the gas-phase reaction Ir(MeCp)(cod) + NH3 → Ir(NH2)(cod) + MeCpH (cod: 1,5-cyclooctadiene) was studied in ωB97M-V, where its magnitude of the transition state's imaginary frequency equals 955 cm-1, its N-H distance in the transition state (breaking bond) equals 1.481 Å, its Ir-C distance in the transition state (breaking bond) equals 3.187 Å, its C-H distance in the transition state (forming bond) equals 1.253 Å and its Ir-N distance in the transition state (forming bond) equals 2.056 Å.
Within r2SCAN+rVV10, the reaction Si-H + HBr → Si-Br + H2 of one molecule with one Si-H bond in amorphous SiCN:H with a hydrogen content of 39 at.% (simulation cell Si36N22C28H54) (at the bond giving the lowest saddle point located) (remark: barely checked against measurements; the glass is a bond-switching model; probably about 0.2 eV too low, to judge by coupled cluster on molecules) is found to have an activation barrier (from the molecule's lowest state beside the bond) of 0.69 eV.
O-atom loss on electron ionization of gaseous HCOCl (products: CHCl⁺ + O + 2 e⁻) was studied in B2GP-PLYP-D3(BJ)//ωB97X-D3(BJ) (remark: not checked against measurements), where its thermochemical threshold energy at 0 K equals 16.76 eV.
Within rev-vdW-DF2//r2SCAN+rVV10, the etch step *WI3 + *I → WI4(g) (the W is an adatom, and takes I from the terrace) on W(110) with 3.5 I per nm² on its terrace (1.13 nm² cell) (remark: not checked against measurements; other bonds change too; the open-shell product is less sure) is found to have an overall barrier (largest rise from any state to a later one, desorption included) of 6.66 eV.
Within r2SCAN molecular dynamics, a knocked-on aluminum atom in AlN (P63mc) (wurtzite structure, bonded to 4 N, 192-atom cell at 0 K, kicked along [-0.7 1 -0.3 0.12], 50° from pointing at a bonded neighbour, on a line that passes 0.8 Å from the Al atom 3.0 Å ahead) is found to have a farthest excursion of the struck atom (after a recoil of 35.7 eV) of 3.15 Å, a farthest excursion of the struck atom (after a recoil of 39.1 eV) of 4.33 Å and a farthest excursion of the struck atom (after a recoil of 42.8 eV) of 4.00 Å.
Within rev-vdW-DF2//PBE0-D3(BJ), the gas-phase reaction IrF4 → IrF3 + F (remark: not checked against measurements) is found to have a reaction enthalpy at 298 K of 434.0 kJ/mol.
Within ωB97M-V/C-PCM//B3LYP-D4, Si-O scission by HF with H3PO4 (aqueous, SiO2 modeled as the cluster Si(OSiH3)(OH)2-OSiH3) (3 extra explicit H2O, [preassociated etchant] = 1 M, associative mechanism) (remark: this method missed its lab check; the change with temperature is unreliable) is found to have a log10 of the Eyring rate per bond in s⁻¹ (80 °C, 1 mol/L of preassociated etchant) of 1.1 and a log10 of the Eyring rate per bond in s⁻¹ (160 °C, 1 mol/L of preassociated etchant) of 1.2.
the fourth transition state in the aqueous oxidation of the In-N bond of In(OH)2(H2O)-NH2 (a cluster model of InN) by Br2 (3 further explicit waters, etchant at 1 mol/L, multistep oxidation; at this point: In-N breaks) was studied in ωB97M-V/SMD//B3LYP-D4, where its In-N Wiberg bond order (bond to the leaving group) equals 0.06, its intrinsic atomic orbital charge on the central In equals 1.42 e and its intrinsic atomic orbital charge on the leaving N equals -0.69 e.